{"formula": "MoAl4", "sg": "I4/m", "xc": "DFT (PBEsol)", "remark": "doubtful: the cell is unstable against strain in DFT", "elastic stiffness c11 [GPa]": 124.1, "elastic stiffness c12 [GPa]": 169.5, "elastic stiffness c13 [GPa]": 92.98, "elastic stiffness c33 [GPa]": 202.0, "elastic stiffness c44 [GPa]": 50.00}
{"formula": "NiAgIn2", "sg": "Imm2", "case": "(010) surface plane, 6.5 Å film", "xc": "HISS", "computed E_gap [eV]": 0.00}
{"formula": "Ba3Au2Ge4", "case": "(001) slab, about 9 Å thick (on the ordered crystal's own axes), with Ca for the outermost Ba", "xc": "r2SCAN meta-GGA", "electronic density of states near the Fermi level (within about 0.2 eV) [states/eV per atom]": 0.639}
{"formula": "Cr3Pd", "sg": "Pm-3n", "xc": "r2SCAN meta-GGA", "remark": "doubtful: the cells may be in different spin or electronic states, so their differences needn't come from the stated change", "V/N [A^3/atom]": 12.3}
{"formula": "Sr2AgO2Br", "sg": "R-3m", "case": "Hg on the Ag site, 1 in 4", "xc": "r2SCAN meta-GGA", "computed largest gap near EF [eV]": 1.701, "computed HOMO-LUMO gap [eV]": 0.580}
{"formula": "MgZr3Ti2", "sg": "P4/mmm", "case": "Mn substituting for Mg, 1 in 4", "xc": "DFT (PBEsol)", "electronic density of states near the Fermi level (within about 0.4 eV) [states/eV per atom]": 1.221, "electron spin polarization in an energy window around EF [%]": -4.65, "cell spin magnetic moment [μB]": 3.558, "maximum local spin moment [μB]": 3.751}
{"formula": "CaMg2Pd9", "sg": "P4/mmm", "case": "Pt on the Pd site (site 3 of 4), 1 in 18", "xc": "DFT (PBEsol)", "ΔE_sub [eV]": -0.19}
{"formula": "Ni2SeTe2", "sg": "P-1", "case": "(001) surface plane, 14.9 Å film", "xc": "HSEsol", "electronic density of states near the Fermi level (within about 0.2 eV) [states/eV per atom]": 0.471}
{"formula": "Cu2HgGeS2Te2", "sg": "Fmm2", "case": "Zn substituting for Cu, 1 in 8", "xc": "DFT-LDA", "remark": "doubtful: it includes the strain energy of another functional's geometry", "ΔE_sub [eV]": -0.17}
{"formula": "CaSnO3", "sg": "Cmcm", "case": "(110) surface, 6.0 Å film", "xc": "mBEEF", "E_vac − E_CBM [eV]": 3.26}
{"formula": "InAl2P2As", "sg": "P63mc", "case": "Ge on the As site, 1 in 8", "xc": "DD-RSH-CAM", "remark": "doubtful", "computed largest gap near EF [eV]": 0.688, "cell spin magnetic moment [μB]": 0.000, "maximum local spin moment [μB]": 0.000}
{"formula": "Co3Te4", "sg": "R-3m", "case": "neutral missing Co atom (next to 6 Te), 28-atom cell, Co-rich", "xc": "r2SCAN+rVV10", "remark": "doubtful", "E_form [eV]": 1.49}
{"formula": "UAsS", "sg": "P4/nmm", "case": "(100) surface plane, 9.5 Å film", "xc": "DFT (PBEsol)", "work function φ [eV]": 3.74}
{"formula": "Ni3Cu2Al", "sg": "P-3m1", "xc": "EAM (force field)", "V/N [A^3/atom]": 11.9}
{"formula": "NaC", "sg": "Immm", "case": "(010) surface plane, 16.2 Å film", "xc": "HSE12", "computed minimum vertical band gap [eV]": 4.811}
{"formula": "Ru2PtCuAl2", "sg": "Cmmm", "case": "neutral missing Al atom, 24-atom cell", "xc": "r2SCAN meta-GGA", "electronic density of states near the Fermi level (within about 0.4 eV) [states/eV per atom]": 0.886}